Simulation summary

DFT (r2SCAN) gives alpha-nickel(II) sulfide (uniaxially strained by -2.4% along [1-100]) (remark: doubtful) an average electron speed at the Fermi level of 3.209 10⁵ m/s.